DFT results

| crystal | symmetry | case | theory | remark | result |
|---|---|---|---|---|---|
| cubic In₂O₃ | - | rhodium dopant on an indium site, on the In site with 6 O neighbours at a mean 2.18 Å, net spin 1 μB at charge +1 and 0 μB at charge 0 | DD-r²SCAN | the host also self-traps holes; such values missed their lab check | vertical transition energy for radiative hole capture, initial charge state 0 1.14 eV; vertical absorption energy for exciting a valence band electron to the defect at charge +1 2.57 eV |
| RuAl | Pm-3m | K migration by the vacancy mechanism, on Ru's site, paired with a vacancy of Ru | PBEsol on r²SCAN geometries | not checked against measurements; an upper bound; activation energies built on it missed their lab check | migration barrier in all three dimensions 2.58 eV; energy of the highest solute–vacancy exchange transition state above the lowest-energy solute–vacancy pair 0.46 eV |
| MgZnO2 (Pmc21) with Sb on 3.12% of the Mg sites (6.6×10²⁰ cm⁻³) | - | ordered alloy, periodic array of neutral dopants, at the undoped r2SCAN lattice, no spin-orbit coupling | TASK on r²SCAN geometries | the same calculation in HSE06 missed its lab check | ΔEBM (pristine host, rigid-band model, equal electron density) 0.695 eV; optical mass m_opt of the unperturbed host bands filled to the same electron concentration 0.459 m_e; unscreened free-carrier plasma energy from rigid filling of the undoped host's conduction bands to the same electron concentration 1.41 eV |
| reaction SiH3CH3* → CH3* + SiH3* on Si-terminated tetragonal MoSi2(112) precovered with 6.5 CH3 per nm² | - | 1.24 nm² cell | harmonic transition-state theory on r²SCAN+rVV10//rev-vdW-DF2 | the same calculation in rev-vdW-DF2 missed its lab check on clean surfaces' barriers; the layer has a lower arrangement that the search missed; the barrier may be far too high, as the path may not begin at the reactant's lowest pose; the surface itself rearranges; counts from the reactant's rearranged layer; the top may be too high, as its layer is in a higher form than the reactant's; may include a further rebuilding of the surface | log10 of the reactive sticking probability at 300 °C, assuming no blocking by the layer -28.4 |
| gallium nitride GaN | - | lithium dopant on a gallium site adjacent to a phosphorus dopant on a nitrogen site, charge -1, spin 1/2, about C3v symmetry, nucleus: Li with 3 N at 1.95 to 1.96 Å, 1 P at 2.37 Å and 3 Ga at 2.69 Å, part of the defect, 2.37 Å from the atom with the most spin | r²SCAN on HSE06 geometries | - | isotropic hyperfine constant a(⁷Li) -3.87 MHz; axial component b of the ⁷Li hyperfine tensor (A∥ = A_iso + 2b) 2.06 MHz; ⁷Li quadrupolar coupling constant CQ -0.38 MHz; net spin within the atom's Voronoi cell 0.040 electrons |
| the reaction Co(iPr-dad)2* → Co(iPr-dad)* + iPr-dad* on Co/Si-terminated CoSi(100) precovered with 5.1 Cl per nm² | - | 1.56 nm² cell, iPr-dad: 1,4-diisopropyl-1,4-diazabutadiene | rev-vdW-DF2 | this method missed its lab check on clean surfaces' barriers; the barrier may be far too high, as the path may not begin at the reactant's lowest pose; the surface itself rearranges; the layer rearranges into a higher form than its reference, and a lower one may exist; a lower path may have been missed; DFT didn't follow the whole path | energy barrier for the surface reaction from the adsorbed initial state 2.52 eV; transition-state energy relative to the gas-phase reactant 0.61 eV |
| a free-standing (110) film of 10 cation layers cut from zinc blende (F-43m) ZnO | - | indexed on a 4.5 × 4.5 × 4.5 Å cell, 2×2 cell, with 3 HF taken up on each face per 58 Å² cell | r²SCAN+rVV10 | not checked against measurements | average bond distance in metal layer 1 counting inward from the surface (mean of top and bottom) 2.012 angstrom; average bond distance in metal layer 2 counting inward from the surface (mean of top and bottom) 1.966 angstrom; average bond distance in metal layer 3 counting inward from the surface (mean of top and bottom) 1.969 angstrom; average bond distance in metal layer 4 counting inward from the surface (mean of top and bottom) 1.968 angstrom; average bond distance in metal layer 5 counting inward from the surface (mean of top and bottom) 1.969 angstrom |
| P42/nmc tetragonal HfO₂, Ho on 6.25% of cation sites, compensating O vacancies on 1.56% of O sites | - | stress-free, one quasi-random Hf30Ho2O63 cell | DFT (PBEsol) | not checked against measurements | pseudocubic short-axis length 5.062 angstrom; bpc (apc ≤ bpc ≤ cpc) 5.070 angstrom; largest pseudocubic lattice parameter 5.146 angstrom |